formula & space group & system & method & remark & result \\
\hline
Sb4SeTe5 & P-1 & Bi substituting for Sb (next to 2 Se and 4 Te), 1 in 12 & SevenNet-0+D3(BJ) (machine-learned potential) & - & substitution energy -0.27 eV \\
orthorhombic MoW2O9 & #65 & - & r²SCAN & doubtful & directionally averaged hole effective mass (harmonic mean) 1.877 m_e \\